Task: estimate the HISS result for TiVO<sub>4</sub> (P2<sub>1</sub>/m).
Answer: computed energy gap 4.02 eV